{"compound": "(2×1)-reconstructed Si(100) surface with each dimer atom capped by one H", "system": "surface Si atom (bonded to 3 Si, and to Si of the adsorbate; 0.1 Å above the adsorbate-free surface's top heavy atom) beside the adsorbed product of the step Si-H* + SiH(NMe2)3 → Si-SiH(NMe2)2* + HNMe2, 0.85 nm⁻² coverage", "method": "r²SCAN on r²SCAN+rVV10 geometries", "remark": "the product may have lower forms", "Q_Bader of Si (ground state) [e]": 0.02, "atoms-in-molecules (AIM) charge on Si with the core vacancy present and its charge counted [e]": -1.48}
{"compound": "low quartz (SiO₂)", "system": "Oᵢ–As_{Si} center, charge -1, atom: Si with 5 O at 1.67 to 1.87 Å, 1.7 Å from the defect", "method": "r2SCAN meta-GGA", "QTAIM atomic charge of Si in the ground state [e]": 3.22, "Si Bader charge variation ΔQ with respect to the perfect lattice [e]": -0.01}
{"compound": "bare RuAl(110)", "system": "Si atom (bonded to 3 C and Cl) of intact adsorbed SiMe3Cl, coverage 1.00 per nm²", "method": "r²SCAN on r²SCAN+rVV10 geometries", "remark": "at best metastable, as a reacted form is lower; the hole is probably overscreened in this small cell", "atoms-in-molecules (AIM) charge on Si with the core vacancy present and its charge counted [e]": 1.82, "ΔN_Bader of the adsorbate (core-hole state minus ground state, overestimates charge transfer)": 0.50}
{"compound": "bare C54-TiSi2(001)", "system": "surface Si atom (bonded to Si and 4 Ti, and to Al of the adsorbate; 0.2 Å below the adsorbate-free surface's top heavy atom) beside reacted AlCl3 (inserted into a surface bond), coverage 0.64 per nm²", "method": "r²SCAN on r²SCAN+rVV10 geometries", "remark": "the thin slab distorts; the surface is metastable, as it has a lower form; other products may be lower", "Q_Bader of Si (ground state) [e]": -0.87, "atoms-in-molecules (AIM) charge on Si with the core vacancy present and its charge counted [e]": -1.40}
{"compound": "bare, unpassivated (100) TiN", "system": "Si atom (bonded to O and 3 C) of intact adsorbed SiMe3(OEt), 0.86 nm⁻² coverage", "method": "r²SCAN on r²SCAN+rVV10 geometries", "remark": "the hole is probably overscreened in this small cell", "atoms-in-molecules (AIM) charge on Si with the core vacancy present and its charge counted [e]": 2.15, "ΔN_Bader of the adsorbate (core-hole state minus ground state, overestimates charge transfer)": 0.55}
{"compound": "single interstitial Si atom in a-MoN", "system": "starting positions at the largest voids, after relaxation, mean over sites", "method": "r2SCAN meta-GGA", "remark": "a learned potential made the glass", "net Bader charge on Si at the saddle point of the lowest-barrier jump [e]": 1.92, "QTAIM atomic volume of Si at the saddle point of the hop with the smallest migration barrier [Å³]": 7.8, "magnetic moment on Si at the transition state for the lowest-energy-barrier hop [Bohr magnetons]": 0.0, "nearest-neighbour distance of Si at the saddle point of the lowest-barrier hop [Å]": 1.75}
{"compound": "bare CoSi₂(111) slab whose topmost trilayer is Si–Co–Si", "system": "surface Si atom (bonded to 2 Co and Si, and to F and C of the adsorbate; 0.6 Å above the adsorbate-free surface's top heavy atom) beside reacted CF2 (split into CF (on Co and Si) and F (on Si)), 0.91 nm⁻² coverage", "method": "r²SCAN on r²SCAN+rVV10 geometries", "remark": "other products may be lower", "Q_Bader of Si (ground state) [e]": 1.91, "atoms-in-molecules (AIM) charge on Si with the core vacancy present and its charge counted [e]": 1.18}
{"compound": "β-Si3N4", "space_group": "P63/m", "system": "Sb on N's site, charge -2, on the N site with 3 Si at 1.73 to 1.74 Å", "method": "r2SCAN meta-GGA", "QTAIM charge of a single Si atom 3.0 Å away from the defect centre [e]": 3.05, "QTAIM charge of a single Si atom 3.2 Å away from the defect centre [e]": 3.07, "QTAIM charge of a single N atom 3.3 Å away from the defect centre [e]": -2.33, "mean QTAIM charge q(N) of 3 atoms 3.4 Å from the centre of the defect [e]": -2.31, "mean QTAIM charge q(N) of 2 atoms 3.5 Å from the centre of the defect [e]": -2.30, "QTAIM charge of a single Si atom 3.6 Å away from the defect centre [e]": 3.06}
{"compound": "hexagonal GaN", "system": "Vac_{Ga}–Si_{Ga} center, charge -2, atom: Si with 4 N at 1.69 to 1.81 Å, part of the defect", "method": "r2SCAN meta-GGA", "QTAIM atomic charge of Si in the ground state [e]": 3.04}
{"compound": "4H-SiC", "space_group": "P6₃mc", "system": "F_{C}–B_{C} center, 4H host, defect of charge 0 at the C site having 4 Si atoms 1.89 Å away", "method": "r2SCAN meta-GGA", "QTAIM charge of a single Si atom 3.3 Å away from the defect centre [e]": 1.96, "mean QTAIM charge q(C) of 2 atoms 3.4 Å from the centre of the defect [e]": -2.71, "QTAIM charge of a single Si atom 3.5 Å away from the defect centre [e]": 2.50, "QTAIM charge of a single C atom 3.8 Å away from the defect centre [e]": -2.74, "QTAIM charge of a single C atom 3.9 Å away from the defect centre [e]": -2.75, "QTAIM charge of a single Si atom 4.2 Å away from the defect centre [e]": 2.74}
{"compound": "bare Ru(0001) surface", "system": "Si atom (in C2H6ClSi; bonded to 2 C and Cl, and to 2 Ru of the surface) of reacted SiMe2Cl2 (split into C2H6ClSi (on Ru) and Cl (on Ru)), 0.99 nm⁻² coverage", "method": "r²SCAN on r²SCAN+rVV10 geometries", "remark": "other products may be lower", "Q_Bader of Si (ground state) [e]": 2.08, "atoms-in-molecules (AIM) charge on Si with the core vacancy present and its charge counted [e]": 1.14, "ΔN_Bader of the adsorbate (core-hole state minus ground state, overestimates charge transfer)": 1.12}
{"compound": "monoclinic ZrO₂", "space_group": "P2₁/c", "system": "Oᵢ–Si_{Zr} center, charge 0, atom: Si with 5 O at 1.66 to 1.80 Å, part of the defect", "method": "r2SCAN meta-GGA", "QTAIM atomic charge of Si in the ground state [e]": 3.18}
{"compound": "an extra Si atom in amorphous Ti35Al15N50", "system": "relaxed from the largest voids, mean over sites", "method": "r2SCAN meta-GGA", "remark": "a learned potential made the glass", "QB(Si), relaxed site [e]": 2.39, "Bader volume of Si at its equilibrium site [Å³]": 7.2, "μ(Si) at the equilibrium site [Bohr magnetons]": 0.0, "relaxed NN distance around Si [Å]": 1.75}
{"compound": "clean (0001)-oriented α-Al₂O₃ surface", "system": "Si atom (in C2H7OSi; bonded to O and 2 C, and to O of the surface) of reacted SiMe3(OH) (split into C2H7OSi (on Al and O) and CH3 (on Al)), 0.73 nm⁻² coverage", "method": "r²SCAN on r²SCAN+rVV10 geometries", "remark": "other products may be lower", "Q_Bader of Si (ground state) [e]": 2.96, "atoms-in-molecules (AIM) charge on Si with the core vacancy present and its charge counted [e]": 2.41, "ΔN_Bader of the adsorbate (core-hole state minus ground state, overestimates charge transfer)": 0.28}
{"compound": "bare (010) surface of NiSi (space group Pnma, b < a and b < c)", "system": "surface Si atom (bonded to 4 Ni and Si, and to Cl and Mo of the adsorbate; level with the adsorbate-free surface's top heavy atom) beside intact adsorbed MoCl5, 0.89 nm⁻² coverage", "method": "r²SCAN on r²SCAN+rVV10 geometries", "remark": "the thin slab distorts; the surface is metastable, as it has a lower form; partly dissociated, with a bond stretched by over 18%; at best metastable, as a reacted form is lower", "Q_Bader of Si (ground state) [e]": 0.63, "atoms-in-molecules (AIM) charge on Si with the core vacancy present and its charge counted [e]": -0.12}
{"compound": "cubic W", "space_group": "Im3̄m", "system": "substitutional Si on the W site at the maximum of the generalized stacking fault energy (GSFE) curve for 1/2[111̄] slip on the (112) plane", "method": "r2SCAN meta-GGA", "Bader charge of Si at the site nearest the fault plane [e]": -0.48, "d_min(Si–X) at the site nearest the fault plane, X = any neighboring atom [Å]": 2.606, "net atomic charge of Si from Bader analysis, far from the fault [e]": -0.40, "shortest bond length of Si in the bulk-like region away from the fault [Å]": 2.744, "relaxation volume far from the fault [Å³]": -3.3}
{"compound": "bare Rh(111) surface", "system": "Si atom (in SiH; bonded to H, and to 3 Rh of the surface) of reacted SiH2I2 (split into SiH (on Rh), H (on Rh) and 2 × I (on Rh)), 1.01 nm⁻² coverage", "method": "r²SCAN on r²SCAN+rVV10 geometries", "remark": "other products may be lower", "Q_Bader of Si (ground state) [e]": 1.63, "atoms-in-molecules (AIM) charge on Si with the core vacancy present and its charge counted [e]": 0.43, "ΔN_Bader of the adsorbate (core-hole state minus ground state, overestimates charge transfer)": 1.88}
{"compound": "Si₀.₅Ge₀.₅(100)-p(2×2) (clean, asymmetric-dimer model)", "system": "surface Si atom (bonded to 2 Si and Ge; 0.9 Å below the surface's top heavy atom)", "method": "r²SCAN on r²SCAN+rVV10 geometries", "remark": "one random arrangement of the alloy", "Q_Bader of Si (ground state) [e]": -0.14}
{"compound": "cubic GaAs", "space_group": "F4̄3m", "system": "Si replacing As at the coherent twin interface with (111) twin plane, ortho-twin, in the -1 charge state", "method": "r²SCAN (VASP)", "Bader charge of Si at the site nearest the fault plane [e]": -0.1, "closest silicon–gallium contact at the position nearest the plane of the fault [Å]": 2.376, "Si off-site displacement (site nearest the fault plane) [Å]": 0.00, "net atomic charge of Si from Bader analysis, far from the fault [e]": -0.1, "smallest silicon–gallium separation well away from the fault [Å]": 2.375, "distance of the Si atom from its ideal site in the bulk-like region far from the fault [Å]": 0.00}
{"compound": "bare Mo(110) surface", "system": "Si atom (in C5H13O2Si; bonded to 2 O and C, and to 2 Mo of the surface) of reacted Si(nPr)(OMe)3 (split into C5H13O2Si (on Mo) and CH3O (on Mo)), 0.65 nm⁻² coverage", "method": "r²SCAN on r²SCAN+rVV10 geometries", "remark": "other products may be lower", "Q_Bader of Si (ground state) [e]": 1.86, "atoms-in-molecules (AIM) charge on Si with the core vacancy present and its charge counted [e]": 1.42, "ΔN_Bader of the adsorbate (core-hole state minus ground state, overestimates charge transfer)": 0.92}
{"compound": "bare Cu(111) surface", "system": "Si atom (in H2ISi; bonded to 2 H and I, and to 3 Cu of the surface) of reacted SiH2I2 (split into H2ISi (on Cu) and I (on Cu)), 1.14 nm⁻² coverage", "method": "r²SCAN on r²SCAN+rVV10 geometries", "remark": "other products may be lower", "Q_Bader of Si (ground state) [e]": 1.51, "atoms-in-molecules (AIM) charge on Si with the core vacancy present and its charge counted [e]": 0.55, "ΔN_Bader of the adsorbate (core-hole state minus ground state, overestimates charge transfer)": 1.23}